Computed values

Ba3Zn2In (P4/mmm) | r2SCAN meta-GGA | resistivity times mean free path along worst axis 23.8 ×10⁻¹⁶ Ω m²